First-principles data

Task: estimate the DFT (r2SCAN) result for Li4BaSb2 in R-3m.
Answer: calculated smallest direct gap 1.510 eV

Task: estimate the DFT-PBEsol result for Sr2GeO4 in Fddd (+0.8% uniaxial strain along [100]).
Answer: volume 16.0 Å³/atom

Q: What does TM give for FeIrCaP2 in I-4m2?
A: The volume is 14.7 Å³/atom.

Task: estimate the PBEsol+DMFT result for orthorhombic perovskite VScO3 (+1% uniaxial strain along [010], other dimensions held).
Answer: largest lasting moment of a d shell in the paramagnet 1.913 μB and largest instantaneous moment of a d shell 2.136 μB